crystal, space group, system, expt., theory, result
VNbMoP3, R3, -, -, r²SCAN, a-axis lattice constant 5.617 Å; cell parameter along the c axis 9.625 Å; mass density 6.302 g/cm³; mean NN distance 2.445 Å; average distance from Mo to its 6 nearest neighbors 2.468 Å
Nb2 Pt1 Ta2, "Cm, #8", uniaxial strain ∥ [010]: +1.2%, -, r²SCAN, a-axis lattice constant 10.06 Å; lattice parameter b 3.441 Å; cell parameter along the c axis 7.115 Å; mass density 14.14 g/cm³; mean NN distance 2.812 Å; smallest first-neighbour distance of platinum 2.836 Å
hexagonal diamond Sn, P63/mmc, -1.5% biaxial strain in the (0001) plane, "unstrained Sn (white, tetragonal, I41/amd): density 7.287 g/cm³", r²SCAN, a-axis lattice constant 4.560 Å; cell parameter along the c axis 7.676 Å; mass density 5.703 g/cm³; mean NN distance 2.813 Å; smallest first-neighbour distance of tin 2.813 Å; largest Sn–ligand distance in the first coordination shell 2.847 Å
Mo1 Nb3 W2, "P2/m, #10", uniaxial strain ∥ [001]: +2.25%, -, r²SCAN, a-axis lattice constant 2.768 Å; lattice parameter b 4.531 Å; cell parameter along the c axis 8.071 Å; mass density 12.18 g/cm³; mean NN distance 2.752 Å; smallest first-neighbour distance of tungsten 2.723 Å
Cu1 S3 Sr1 Y1, "Cmcm, #63", -, -, r²SCAN, a-axis lattice constant 3.935 Å; lattice parameter b 13.00 Å; cell parameter along the c axis 10.22 Å; mass density 4.272 g/cm³; mean NN distance 2.511 Å
YNiB2, Amm2, +0.75% uniaxial strain along [100], -, r²SCAN, a-axis lattice constant 3.857 Å; lattice parameter b 4.783 Å; cell parameter along the c axis 5.940 Å; mass density 5.129 g/cm³; mean NN distance 1.968 Å; smallest first-neighbour distance of yttrium 2.730 Å
Bi1 Ca2 Mg2 P2 Sb1 Sr2, "Cm, #8", -, -, HSE, a-axis lattice constant 16.83 Å; lattice parameter b 4.441 Å; cell parameter along the c axis 7.753 Å; mass density 3.993 g/cm³; mean NN distance 2.808 Å; lattice angle β of the conventional cell 90.24 °
Au1 Br1 Rb2, "P4/mmm, #123", -, -, HSE, a-axis lattice constant 4.173 Å; cell parameter along the c axis 8.441 Å; mass density 5.060 g/cm³; mean NN distance 3.612 Å